Compound  Space group  Case  Functional  Frequency below which phonons contribute 50% of κL in 100 nm grains [cm-1]  Frequency below which phonons contribute 90% of κL in 100 nm grains [cm-1]
tetragonal Ba2HfTiO6  P4mm, #99  temp. 300 K  r²SCAN  114  323
SrNi2F6  P-31m  at 300 K  r2SCAN+U  67  165
BeSnN2  Pna21  at 300 K  r²SCAN  103  207
trigonal BiMnInO6  P-31c, #163  temp. 600 K  r2SCAN+U  73  236
monoclinic Mn2PtS6  C2/m, #12  temp. 600 K  r2SCAN+rVV10  87  153
orthorhombic nickel molybdate  Cmcm, #63  temp. 600 K  r2SCAN+U  84  248
Ba4TeSeS2  P2/m  at 600 K  r2SCAN+rVV10  45  89
cubic Am2Ge2O7  Fd-3m, #227  temp. 600 K  r²SCAN  74  247